ordered Ga0.75Al0.25P in No. 215, strontium atom occupying a gallium lattice site, an ordered alloy; DFT (r2SCAN); Bader charge of the Sr atom (defect charge +1) 1.44 e; Bader charge of the Sr atom (defect charge 0) 1.41 e; Bader charge of the Sr atom (defect charge -1) 1.40 e